Simulation summary

C7H10CuO10 [P-1, triclinic] was studied in r²SCAN+rVV10 shifted to the HSE06 gap, where its refractive index extrapolated to infinite wavelength equals 1.66, its high-frequency dielectric constant ε∞ equals 2.77, its RI at 589 nm equals 1.69, its birefringence Δn at long wavelengths equals 0.345, its Δn(589 nm) equals 0.371 and its Abbe's number equals 40.
KLiZnP2O7 [Pmc21, orthorhombic] was studied in r²SCAN shifted to the HSE06 gap, where its refractive index extrapolated to infinite wavelength equals 1.55, its high-frequency dielectric constant ε∞ equals 2.41, its RI at 589 nm equals 1.56, its birefringence Δn at long wavelengths equals 0.008, its Δn(589 nm) equals 0.008 and its Abbe's number equals 77.
Within r²SCAN+U shifted to the HSE06 gap, KNiAsF6 [P3, trigonal] is found to have a refractive index extrapolated to infinite wavelength of 1.54, a high-frequency dielectric constant ε∞ of 2.37, a RI at 589 nm of 1.56, a birefringence Δn at long wavelengths of 0.066, a Δn(589 nm) of 0.072 and an Abbe's number of 45.
As measured, RbBe2(BO3)F2 (R32) has a size of the birefringence of 0.08 (single crystal, at 200 nm). Within r²SCAN shifted to the HSE06 gap, rubidium beryllium borate fluoride [R-3c, rhombohedral] is found to have a refractive index extrapolated to infinite wavelength of 1.47, a high-frequency dielectric constant ε∞ of 2.15, a RI at 589 nm of 1.47, a birefringence Δn at long wavelengths of 0.041, a Δn(589 nm) of 0.043 and an Abbe's number of 100.
Within r²SCAN+rVV10 shifted to the HSE06 gap, La4N2SeS2 [C2/m, monoclinic] is found to have a refractive index extrapolated to infinite wavelength of 2.53, a high-frequency dielectric constant ε∞ of 6.38, a RI at 589 nm of 2.73, a birefringence Δn at long wavelengths of 0.090, a Δn(589 nm) of 0.109 and a direct absorption onset at α = 1 μm⁻¹ of 2.34 eV.
RbTcF5 [C2/c, monoclinic] was studied in r²SCAN shifted to the HSE06 gap, where its refractive index extrapolated to infinite wavelength equals 1.54, its high-frequency dielectric constant ε∞ equals 2.39, its RI at 589 nm equals 1.56, its birefringence Δn at long wavelengths equals 0.041, its Δn(589 nm) equals 0.038 and its Abbe's number equals 42.
Within r²SCAN shifted to the HSE06 gap, MgCdS2 [I41/amd, tetragonal] is found to have a refractive index extrapolated to infinite wavelength of 2.46, a high-frequency dielectric constant ε∞ of 6.06, a RI at 589 nm of 2.59, a birefringence Δn at long wavelengths of 0.059, a Δn(589 nm) of 0.078 and a direct absorption onset at α = 1 μm⁻¹ of 3.44 eV.
Tl2AtBr [R-3m, rhombohedral] was studied in r²SCAN shifted to the HSE06 gap with spin–orbit coupling, where its refractive index extrapolated to infinite wavelength equals 2.59, its high-frequency dielectric constant ε∞ equals 6.73, its RI at 589 nm equals 3.11, its birefringence Δn at long wavelengths equals 0.034, its Δn(589 nm) equals 0.110 and its direct absorption onset at α = 1 μm⁻¹ equals 1.82 eV.
Within r²SCAN+rVV10 shifted to the HSE06 gap, Na6Ge2Se7 [C2/c, monoclinic] is found to have a refractive index extrapolated to infinite wavelength of 2.21, a high-frequency dielectric constant ε∞ of 4.89, a RI at 589 nm of 2.36, a birefringence Δn at long wavelengths of 0.052, a Δn(589 nm) of 0.077 and a direct absorption onset at α = 1 μm⁻¹ of 2.81 eV.
Rb2PbThSe4 [P2/m, monoclinic] was studied in r²SCAN+rVV10 shifted to the HSE06 gap, where its refractive index extrapolated to infinite wavelength equals 2.44, its high-frequency dielectric constant ε∞ equals 5.98, its RI at 589 nm equals 2.65, its birefringence Δn at long wavelengths equals 0.227, its Δn(589 nm) equals 0.324 and its direct absorption onset at α = 1 μm⁻¹ equals 3.10 eV.
Within r²SCAN shifted to the HSE06 gap, LiZn2InS4 [I-42m, tetragonal] is found to have a refractive index extrapolated to infinite wavelength of 2.24, a high-frequency dielectric constant ε∞ of 5.02, a RI at 589 nm of 2.34, a birefringence Δn at long wavelengths of 0.003, a Δn(589 nm) of 0.003 and an Abbe's number of 16.
Within r²SCAN+U shifted to the HSE06 gap, MnCrV4O12 [P1, triclinic] is found to have a refractive index extrapolated to infinite wavelength of 2.26, a high-frequency dielectric constant ε∞ of 5.12, a RI at 589 nm of 2.38, a birefringence Δn at long wavelengths of 0.206, a Δn(589 nm) of 0.336 and a direct absorption onset at α = 1 μm⁻¹ of 1.53 eV.
Within r²SCAN+rVV10 shifted to the HSE06 gap, CsLiNpBr6 [P-31c, trigonal] is found to have a refractive index extrapolated to infinite wavelength of 1.73, a high-frequency dielectric constant ε∞ of 3.00, a RI at 589 nm of 1.77, a birefringence Δn at long wavelengths of 0.011, a Δn(589 nm) of 0.016 and an Abbe's number of 23.
Within r²SCAN+rVV10 shifted to the HSE06 gap, Pb2EuI6 [R-3m, rhombohedral] is found to have a refractive index extrapolated to infinite wavelength of 2.15, a high-frequency dielectric constant ε∞ of 4.60, a RI at 589 nm of 2.24, a birefringence Δn at long wavelengths of 0.050, a Δn(589 nm) of 0.069 and a direct absorption onset at α = 1 μm⁻¹ of 2.79 eV.
Within r²SCAN+rVV10 shifted to the HSE06 gap, Na2PuGeSe4 [P2/m, monoclinic] is found to have a refractive index extrapolated to infinite wavelength of 3.26, a high-frequency dielectric constant ε∞ of 10.6, a RI at 589 nm of 2.87, a birefringence Δn at long wavelengths of 0.987, a Δn(589 nm) of 0.344 and a direct absorption onset at α = 1 μm⁻¹ of 0.74 eV.
Within r²SCAN+rVV10 shifted to the HSE06 gap, Ru(HF2)F3 [C2/c] is found to have a refractive index extrapolated to infinite wavelength of 1.72, a high-frequency dielectric constant ε∞ of 2.94, a RI at 589 nm of 1.76, a birefringence Δn at long wavelengths of 0.230, a Δn(589 nm) of 0.269 and an Abbe's number of 20.